PBE0@PBE run on In2O3 (Pbcn), (010) surface, 8.3 Å film finished: calculated Eg^dir = 2.364 eV; vs lab value: bulk In2O3 (cubic bixbyite, Ia-3): optical gap 3.75 eV
HSEsol run on ordered Hg0.5Zn0.5S (#156) finished: calculated Eg^dir = 1.391 eV
HSE06@PBE run on NaBiSe2 (#227) finished: calculated Eg^dir = 2.102 eV
GLLB-SC run on ordered Cd0.5Zn0.5Te (#156) finished: calculated Eg^dir = 1.239 eV